* orthorhombic Au2 Si5 Sr2 Zn1 (space group Amm2, #38), uniaxial strain ∥ [100]: +0.5%: r2SCAN meta-GGA DOS within ~0.2 eV of E_F 0.347 states/eV per atom, E_strained − E_unstrained 0.062 meV per atom, σ_uniaxial (tensile > 0) 0.352 GPa
* tetragonal Ag1 H1 I2 (space group I4/mcm, #140): DFT-LDA (remark: doubtful: it includes the strain energy of another functional's geometry) enthalpy of formation -0.2 eV/atom
* tetragonal Au2 Ge1 Te4 Zn1 (space group I-42m, #121): rev-vdW-DF2 (remark: without LO-TO splitting) highest Γ-point phonon frequency 189 cm-1
* cubic F6 In1 La1 (space group Fm-3m, #225): SevenNet-l3i5 (machine-learned potential) enthalpy of formation -3.4 eV/atom
* tetragonal manganese disilicide (MnSi2) (space group I4/mcm, #140): DFT-LDA (remark: doubtful: it includes the strain energy of another functional's geometry) enthalpy of formation -0.3 eV/atom
* trigonal Cd1 Se3 Te1 Zn3 (space group P3m1, #156), uniaxial strain ∥ [11-20]: +0.75%: r2SCAN meta-GGA mean ε_trans -0.220 %
* cubic Li1 Ru2 Si1 (space group Fm-3m, #225), constrained to the LiCo2Si lattice: HISS lowest zone-centre optic mode frequency (negative when imaginary) 266.2 cm-1
* rhombohedral Ba1 Na4 P2 (space group R-3m, #166): r²SCAN+SOC mean atomic volume 25 Å^3/atom